{"formula": "amorphous SiO2 film surface with an areal OH density of 4.1/nm²", "case": "reaction [C4H9O3P]H* + MoOCl4 → [C4H9O3P]MoOCl3* + HCl at a full inhibitor layer of butylphosphonic acid (bound by BuPO3H2 + OH* → PC4H10O3* + H2O; 3.4 per nm²), 1.45 nm² supercell, gas pressure 10 Pa", "xc": "transition-state theory on HSE06-D3(BJ)//r2SCAN+rVV10", "remark": "not checked against measurements; an unconfirmed saddle; one patch of a glass that a learned potential made; the slab has a lower form; with estimated vibrations", "Arrhenius activation energy of the reaction from the adsorbed state at 400 °C [eV]": 0.94, "base-10 logarithm of the unimolecular rate constant from the adsorbed state in s⁻¹ at 400 °C": 5.5, "base-10 logarithm of the reactive sticking coefficient, 400 °C": -5.8}